{"compound": "Ir(cyclo[CCHCHCHCH]) adsorbed on Ir(211)", "method": "rev-vdW-DF2", "minimum Ir(ads)-Ir(surf) bond distance [Å]": 2.57, "d(C_ads–Ir_surf), shortest [Å]": 2.13, "intra-adsorbate Ir–C bond length [Å]": 2.14, "longest C-C bond length in the adsorbate [Å]": 1.51}